{"compound": "gaseous TiMe", "system": "name: methyltitanium", "method": "CCSD(T)//ωB97X-D3(BJ)", "remark": "not checked against measurements", "ionisation energy (vertical) [eV]": 6.40, "adiabatic ionization energy [eV]": 6.38, "vertical EA [eV]": 0.86, "electron affinity (adiabatic) [eV]": 0.90, "E(neutral) − E(anion) at the anion's equilibrium geometry [eV]": 0.90}
{"compound": "gaseous Ru(MeCp)(NH2)", "system": "name: amido(methylcyclopentadienyl)ruthenium", "method": "B2GP-PLYP-D3(BJ)//ωB97X-D3(BJ)", "remark": "not checked against measurements", "ionisation energy (vertical) [eV]": 7.01, "adiabatic ionization energy [eV]": 6.84, "electron affinity (adiabatic) [eV]": 0.28, "E(neutral) − E(anion) at the anion's equilibrium geometry [eV]": 0.45}
{"compound": "gaseous WI6", "system": "name: tungsten hexaiodide", "method": "PBE0-D3(BJ)//ωB97X-D3(BJ)", "remark": "not checked against measurements; the neutral has a lower form", "ionisation energy (vertical) [eV]": 8.26, "IP_ad (cation rearranges during geometry optimization) [eV]": 7.36, "electron affinity (adiabatic) [eV]": 4.14}
{"compound": "gaseous IrCl(PF3)", "system": "name: chloro(trifluorophosphine)iridium", "method": "B2GP-PLYP-D3(BJ)//ωB97X-D3(BJ)", "remark": "not checked against measurements; not a one-electron transition, so may not be a spectrum's first strong band", "ionisation energy (vertical) [eV]": 9.80}
{"compound": "gaseous CdF2", "system": "name: cadmium difluoride", "method": "PBE0-D3(BJ)//ωB97X-D3(BJ)", "ionisation energy (vertical) [eV]": 12.58}
{"compound": "gaseous AlMe3(NH3)", "system": "name: amminetrimethylaluminium", "method": "CCSD(T)//ωB97X-D3(BJ)", "remark": "not checked against measurements", "ionisation energy (vertical) [eV]": 9.11, "adiabatic ionization energy [eV]": 8.07}
{"compound": "gaseous CHBr2", "system": "name: dibromomethyl radical", "method": "B2GP-PLYP-D3(BJ)//ωB97X-D3(BJ)", "remark": "not checked against measurements", "ionisation energy (vertical) [eV]": 8.25, "vertical EA [eV]": 0.55, "electron affinity (adiabatic) [eV]": 1.62, "E(neutral) − E(anion) at the anion's equilibrium geometry [eV]": 2.64}
{"compound": "gaseous SiH2(AsH3)", "system": "name: (arsine)dihydridosilicon", "method": "PBE0-D3(BJ)//ωB97X-D3(BJ)", "remark": "not checked against measurements", "ionisation energy (vertical) [eV]": 7.96, "IP_ad (cation rearranges during geometry optimization) [eV]": 7.12}
{"compound": "gaseous MgCl(NMe2)", "system": "name: chloro(dimethylamido)magnesium", "method": "ωB97M-V//ωB97X-D3(BJ)", "remark": "not checked against measurements", "ionisation energy (vertical) [eV]": 7.84, "adiabatic ionization energy [eV]": 7.58, "vertical EA [eV]": 0.06, "electron affinity (adiabatic) [eV]": 0.66, "E(neutral) − E(anion) at the anion's equilibrium geometry [eV]": 1.33}
{"compound": "gaseous GaH2(NEtMe)", "system": "name: (ethylmethylamido)dihydridogallium", "method": "PBE0-D3(BJ)//ωB97X-D3(BJ)", "ionisation energy (vertical) [eV]": 8.09}
{"compound": "gaseous SiF2I", "system": "name: difluoroiodosilyl radical", "method": "CCSD(T)//ωB97X-D3(BJ)", "remark": "not checked against measurements", "ionisation energy (vertical) [eV]": 9.19, "vertical EA [eV]": 1.93, "electron affinity (adiabatic) [eV]": 2.87, "E(neutral) − E(anion) at the anion's equilibrium geometry [eV]": 3.52}
{"compound": "gaseous RuO", "system": "name: ruthenium monoxide", "method": "B2GP-PLYP-D3(BJ)//ωB97X-D3(BJ)", "ionisation energy (vertical) [eV]": 8.48}